DFT results

| Compound | Space group | System | Functional | Remark | Result |
|---|---|---|---|---|---|
| Ti4Zr3N7 | C2/m, No. 12 | neutral titanium vacancy defect (site 2 of 2), simulation box of 42 atoms | LDA | - | density of states within about 0.4 eV of the Fermi level 0.354 states/eV per atom |
| Ga5PAs4 | Cm, No. 8 | neutral gallium vacancy defect (site 2 of 5), simulation box of 30 atoms | LDA | doubtful | net spin moment of the cell 0.361 μB; largest spin moment on one atom 0.132 μB |
| α-SnO | P4/nmm | sheet, 4 layers | LDA | - | cleavage energy 0.50 J/m2 |
| NbScC2 | R-3m, No. 166 | (11-20)-oriented surface, 7.9 Å thin film | PBEsol | - | work function 3.82 eV |
| GeSi5 | P2/m, No. 10 | antimony substituting for germanium, substituted fraction x = 1/4 | PBE | - | lattice constant a 6.802 Å; lattice constant b 3.927 Å; lattice constant c 9.578 Å; mean distance from the doped site to its 4 nearest neighbours 2.586 Å; change in volume per atom 1.457 % |
| Ti2ZrHfO8 | P1, No. 1 | - | PBEsol | - | mean distance from Zr to its 7 nearest neighbours 2.131 Å |
| MgLa4OS6 | P6_3mc, No. 186 | neutral magnesium-on-lanthanum antisite defect (10-fold site), simulation box of 24 atoms | rev-vdW-DF2 | doubtful | net spin moment of the cell 0.004 μB; largest spin moment on one atom 0.000 μB |
| AlInSc2O6 | R3, No. 146 | hafnium substituting for scandium (site 1 of 2), substituted fraction x = 1/8 | PBEsol | - | lattice constant a 5.262 Å; lattice constant c 14.08 Å; mean distance from the doped site to its 6 nearest neighbours 2.076 Å; change in volume per atom 1.713 % |